Bi2Sb2Se3Te3 [C2/m], sheet, 1 layer
functional: PBE+D4
ionization energy: 5.24 eV

orthorhombic SnWO5 [Pmc21, orthorhombic]
functional: r2SCAN meta-GGA
remark: doubtful
CBM effective mass: 0.44 m_0

monoclinic HfPtS2Se2 [Pm, monoclinic], nanosheet, thickness of 2 layers
functional: rev-vdW-DF2
remark: doubtful
EA: 5.74 eV

monoclinic Pb3Se2Te [C2/c, monoclinic]
functional: AM05
remark: doubtful: it includes the strain energy of another functional's geometry
formation energy: -0.53 eV atom⁻¹

SnPb3O4 [I4mm]
functional: rev-vdW-DF2
theoretical direct gap Eg,dir: 1.794 eV

Co8GeSi7 [R3], Ni substituting for Co (site 4 of 4), 1 in 16
functional: SevenNet-l3i5 (machine-learned potential)
ΔE_sub: 0.28 eV

Bi2Sb2S3Te3, Cl on the S site (next to 3 Sb) in a sheet, sublattice concentration 1/6
functional: HSE06 hybrid DFT
E_vac − EF: 4.48 eV

trigonal Cd2HgS2Se [P3m1, trigonal], neutral H interstitial defect, 24-atom host supercell, chemical potentials taken from the elemental phases
functional: revPBE
remark: doubtful: it includes the strain energy of another functional's geometry
ΔEf: 1.08 eV

cubic double perovskite Ba2CaMoO6, (110) face, 11.8 Å thick film
functional: SevenNet-l3i5 (machine-learned potential)
surface energy: 0.81 J m-2

tetragonal CoCuAl2 [P4/mmm, tetragonal], (110) face, 4.0 Å thick film
functional: DFT (PBEsol)
mean distance to the closest neighbouring atom: 2.470 Å
film thickness measured between the outermost atomic centers: 2.064 Å
smallest interatomic separation: 2.441 Å

orthorhombic TiIrO4 [Cmmm, orthorhombic], (100) face, 6.4 Å thick film
functional: vdW-DF-cx
E_vac − EF: 5.74 eV

Mg2AsCl [R3m], (11-20) surface, 10.9 Å film
functional: HSE06 hybrid DFT
ionization energy: 4.92 eV

3R-MoSe2 [R3m], sheet, 3 layers
functional: PBE0@PBE
remark: doubtful
EA: 3.47 eV

FeSbS [P21/c], (010) surface, 8.8 Å film
functional: DFT (PBE)
remark: doubtful
E_vac − EF: 4.72 eV

rhombohedral In2NAs [R3m, rhombohedral], (11-20) face, 3.9 Å thick film
functional: r2SCAN meta-GGA
ionization energy: 5.45 eV

hexagonal MoSeTe [P-6m2, hexagonal], Br on the Se site, sublattice concentration 1/8
functional: B3LYP
remark: doubtful
total magnetization of the cell: 1 μ_B

LaScTe3 [P3m1], sheet, 1 layer
functional: PBE+D3(BJ)
energy of cleavage: 0.35 J m-2

monoclinic Hf2SiGeO8 [Cm, monoclinic]
functional: DFT (PBE)
formation energy: -2.73 eV atom⁻¹

InGaSSe [R3m]
functional: r2SCAN+D4
CBM effective mass: 0.16 m_0

AgCuCl2 [P3m1], (11-20) surface, 7.9 Å film
functional: HSE06 hybrid DFT
theoretical direct gap Eg,dir: 2.923 eV

orthorhombic SnGeSi4 [Imm2, orthorhombic], (010) face, 12.0 Å thick hydrogen-passivated film
functional: r2SCAN meta-GGA
ionization energy: 4.24 eV

orthorhombic BaSrZr2O6 [Cmcm, orthorhombic]
functional: DFT (PBE)
remark: doubtful
orientationally averaged effective hole mass (harmonic average): 2.133 m_0

monoclinic ZrSnSe4 [P2/m, monoclinic], Sb on the Se site (next to 2 Sn and 1 Zr), sublattice concentration 1/16
functional: DFT-LDA
remark: doubtful: it includes the strain energy of another functional's geometry
ΔE_sub: 1.22 eV

hexagonal sodium antimonide, neutral Cu interstitial defect, calculated in a cell of 24 atoms
functional: HSE06+D3(BJ)
remark: doubtful
total magnetization of the cell: 0.500 μ_B
max. atomic spin moment ms: 0.011 μ_B

vacancy-ordered double perovskite Cs2PbCl6 [Fm-3m], Sb substituting for Pb, 1 in 4
functional: DFT (PBE)
unit-cell parameter a: 10.79 Å
relative variation of the volume per atom: -0.936 %

cubic LiIn [Pm-3m, cubic], (110) face, 4.7 Å thick film
functional: DFT (PBEsol)
E_vac − EF: 3.54 eV

monoclinic GaAlSb2 [Cm, monoclinic]
functional: PW91
remark: doubtful
average vF: 8.703 10⁵ m/s

Ga2AlAs3 [Imm2], (010) surface, 6.1 Å film
functional: DFT (PBE)
mean distance to the closest neighbouring atom: 2.474 Å
film thickness measured between the outermost atomic centers: 4.513 Å
smallest interatomic separation: 2.461 Å

hexagonal close-packed palladium, (10-10) face, 14.1 Å thick film
functional: DFT (PBEsol)
E_vac − EF: 5.34 eV
experiment: Pd (Fm-3m): work function = 5.12 eV (given as chemical potential of solid metal)

trigonal lithium zirconium nitride (Li2ZrN2) [P-3m1, trigonal], neutral Zr monovacancy, calculated in a cell of 45 atoms
functional: revPBE
max. atomic spin moment ms: 0.206 μ_B

Na2LiRh3O6 [C2/m], P substituting for O (site 2 of 2), 1 in 18
functional: DFT (PBE)
unit-cell parameter a: 5.471 Å
lattice parameter b: 9.517 Å
lattice parameter c: 5.487 Å
⟨dNN⟩ (dopant site, 6-fold coordination): 2.397 Å
relative variation of the volume per atom: 5.269 %

NiAgCu4 [Cm]
functional: MACE-MPA-0 (machine-learned potential)
polycrystalline shear modulus in the Voigt-Reuss-Hill approximation: 44.97 GPa
Young's modulus E in the Hill approximation: 121.0 GPa
polycrystalline Poisson's ratio ν (Hill average): 0.345
longitudinal wave velocity of the polycrystalline aggregate: 4.579 km s⁻¹
transverse sound velocity vt of the polycrystalline aggregate: 2.227 km s⁻¹
elastic Debye temperature θD: 318.1 K